the third intermediate in the aqueous cleavage of the Si-N bond of Si(NHSiH3)2F-NHSiH3 (a cluster model of silicon nitride) by water (helped by H3PO4), 3 further explicit waters, etchant at 1 mol/L, associative path; at this point: adduct by B3LYP-D4/C-PCM → Si-N distance (bond to the leaving group) 1.946 Å, Si-O distance (new bond) 1.672 Å, angle between the new bond and the bond to the leaving group 87 degrees
second intermediate along the H3PO4-mediated Si–N hydrolysis pathway of an aqueous Si(NHSiH3)2(NH2)-NH2 cluster representing Si3N4, 3 further explicit waters, etchant at 1 mol/L, associative path; at this point: adduct by B3LYP-D4/C-PCM → Si-N distance (bond to the leaving group) 1.969 Å, Si-O distance (new bond) 1.684 Å, angle between the new bond and the bond to the leaving group 88 degrees
the fourth intermediate in the aqueous cleavage of the Si-N bond of Si(OSiH3)2(NH2)-NHSiH3 (a cluster model of silicon oxynitride) by F⁻, 3 further explicit waters, etchant at 1 mol/L, associative path; at this point: adduct by B3LYP-D4/C-PCM → Si-N distance (bond to the leaving group) 1.965 Å, Si-F distance (new bond) 1.720 Å, angle between the new bond and the bond to the leaving group 175 degrees
the first transition state in the aqueous cleavage of the Si-N bond of SiF3-N(SiH3)2 (a cluster model of silicon nitride) by H2F3⁻, 3 further explicit waters, etchant at 1 mol/L, associative path; at this point: Si-F forms by B3LYP-D4/C-PCM → Si-N distance (bond to the leaving group) 1.684 Å, magnitude of the imaginary frequency 86 cm-1, Si-F distance (forming bond) 2.440 Å, angle between the forming bond and the bond to the leaving group 82 degrees
gas-phase reaction Si(CH3)3(N(CH3)2) + SiH(OSiH3)3 → SiH(CH3)3 + Si(OSiH3)3(N(CH3)2), second reactant: a molecular model of a hydride; surface modeled: silica by ωB97X-D3(BJ) → Si-N distance (reacting bond in the first reactant) 1.74 Å, Si-N Mayer bond order (reacting bond in the first reactant) 1.07, Hirshfeld charge on the Si in the first reactant 0.41 e, Si-H distance (reacting bond in the second reactant) 1.47 Å, Si-H Mayer bond order (reacting bond in the second reactant) 0.97, Hirshfeld charge on the Si at the reaction site in the second reactant 0.56 e
transition state of the gas-phase reaction Hf(N(CH3)2)3Cp + SiH(NH2)3 → HfH(N(CH3)2)2Cp + Si(NH2)3(N(CH3)2), singlet path, step 1 of 2; second reactant: a molecular model of a hydride on nitride; surface modeled: silicon nitride by ωB97X-D3(BJ) → Si-N distance (bond that the reaction forms) 2.70 Å, Si-N Mayer bond order (bond that the reaction forms) 0.10
sixth transition state in the aqueous cleavage of the Si-N bond of Si(NH2)3-N(SiH3)2 (a cluster model of silicon nitride) by H2SO4, 3 further explicit waters, etchant at 1 mol/L, its parts already together, associative path; at this point: Si-N breaks by B3LYP-D4/C-PCM → Si-N distance (bond to the leaving group) 2.573 Å, magnitude of the imaginary frequency 123 cm-1
first transition state in the aqueous cleavage of the Si-N bond of Si(OH)2-NH in the ring Si(OH)2NH(SiH2NH) (a cluster model of silicon nitride) by water (helped by H3PO4), 3 further explicit waters, etchant at 1 mol/L, associative path; at this point: Si-O forms by B3LYP-D4/C-PCM → Si-N distance (bond to the leaving group) 1.713 Å, magnitude of the imaginary frequency 81 cm-1, Si-O distance (forming bond) 3.029 Å, angle between the forming bond and the bond to the leaving group 84 degrees
fourth intermediate in the aqueous cleavage of the Si-N bond of Si(NHSiH3)2F-NHSiH3 (a cluster model of silicon nitride) by F⁻, 3 further explicit waters, etchant at 1 mol/L, associative path; at this point: adduct by B3LYP-D4/C-PCM → Si-N distance (bond to the leaving group) 2.142 Å, Si-O distance (new bond) 1.750 Å, angle between the new bond and the bond to the leaving group 86 degrees
first transition state in the aqueous cleavage of the Si-N bond of SiCl(OH)2-NHSiH3 (a cluster model of nitride with leftover Cl) by water (helped by H3PO4), 3 further explicit waters, etchant at 1 mol/L, associative path; at this point: Si-O forms by B3LYP-D4/C-PCM → Si-N distance (bond to the leaving group) 1.733 Å, magnitude of the imaginary frequency 128 cm-1, Si-O distance (forming bond) 2.312 Å, angle between the forming bond and the bond to the leaving group 80 degrees
intermediate of the gas-phase reaction Zr(N(CH3)2)4 + cyclo[OSiH2OSiH2] → Zr(OSiH2OSiH2N(CH3)2)(N(CH3)2)3, singlet, with both the old and the new bonds; second reactant: a molecular model of a siloxane ring of two Si; surface modeled: silica by ωB97X-D3(BJ) → Si-N distance (bond that the reaction forms) 1.92 Å, Si-N Mayer bond order (bond that the reaction forms) 0.67
second TS of H3PO4-promoted hydrolytic Si–N bond scission in aqueous Si(NHSiH3)2(NH2)-NH2 (a molecular model of silicon nitride), 3 further explicit waters, etchant at 1 mol/L, associative path; at this point: 2 H transfers by B3LYP-D4/C-PCM → Si-N distance (bond to the leaving group) 1.755 Å, magnitude of the imaginary frequency 615 cm-1